[vdW-DF] MnNiSn (Cmcm, No. 63): net magnetization = 1.2 μ_B/atom
[OFR2] BaLaMn2S5 (P4/mmm), +1.5% biaxial strain in the (001) plane, other dimensions held: net magnetization = 1.0 μ_B/atom
[r²SCAN+SOC] Co2Pt (P-3m1, No. 164): net magnetization = 1.3 μ_B/atom
[DFT-PBEsol] Zr5Se4 (I4/m, No. 87), ε_[110] = -2%, uniaxial: DOS within ~0.2 eV of E_F = 0.609 states/eV per atom, strain energy per atom = 2.499 meV atom⁻¹, uniaxial stress σ (positive in tension) = -1.819 GPa
[DFT (r2SCAN)] ScBi3Al2O9 (C2/m) (remark: doubtful): directionally averaged hole effective mass (harmonic mean) = 1.563 m_e
[DFT (r2SCAN)] titanium oxybromide (TiOBr) (Pmmn, No. 59) (remark: doubtful: it includes the strain energy of another functional's geometry): formation energy per atom = -2.4 eV atom⁻¹
[LDA+U] MnRhCl6 (C2, No. 5), moments aligned ↑↑↓: maximum local spin moment = 3.916 μ_B, ΔE vs. the calculation with initially parallel spins = 2.642 meV per Mn atom
[GFN1-xTB (tight binding)] Pb4CdSeTe4 (I4/mmm): single-crystal elastic constant C44 = 10.94 GPa, ν_VRH = 0.334, longitudinal sound speed in the polycrystalline material = 3.771 km/s, transverse acoustic velocity v_T in polycrystalline form = 1.885 km/s, Θ_D (elastic) = 203.9 K